Na2LiSe3 [Cm] by GGA-PBEsol (remark: doubtful) -> total (electronic + ionic) dielectric constant 13
cotunnite HfO2 [Pnma], -1% uniaxial strain along [010] by GGA-PBEsol -> total (electronic + ionic) dielectric constant 25 [measured: unstrained HfO2 (phase not stated): static permittivity 25 (bulk value)]
RhAsSe [P2_13, No. 198], (111) in-plane biaxial strain of -1.5% by GGA-PBEsol -> total (electronic + ionic) dielectric constant 26
cristobalite-type PNO [I2_12_12_1, No. 24], ε_[100] = -1.6%, uniaxial by r2SCAN+D4 -> total (electronic + ionic) dielectric constant 6
FrInO2 [I-42d, No. 122], [100] axis strained by +2%, remaining dimensions unchanged by r²SCAN -> total (electronic + ionic) dielectric constant 14
3R-YCuO2 by r2SCAN+D3(BJ)-ATM -> total (electronic + ionic) dielectric constant 10
Cs2KLa3TeSe5 [Cm, No. 8] by r²SCAN -> total (electronic + ionic) dielectric constant 13
RbKCaSnO4 [P2/m, No. 10] by r²SCAN -> total (electronic + ionic) dielectric constant 11
beryllium oxide [P4_2/mnm, No. 136], ε_[100] = +3%, uniaxial by GGA-PBEsol -> total (electronic + ionic) dielectric constant 7 [measured: unstrained BeO (P63mc): static permittivity 6.7 (ceramic)]
ordered Cd0.75Mg0.25S0.5Se0.5 [R3m, No. 160] by GGA-PBEsol (remark: doubtful) -> total (electronic + ionic) dielectric constant 10
ordered SnS0.5Se0.5Te [C2, No. 5] by GGA-PBEsol (remark: doubtful) -> total (electronic + ionic) dielectric constant 44
ordered Mg0.5Cd0.5S [Pm, No. 6] by GGA-PBEsol -> total (electronic + ionic) dielectric constant 7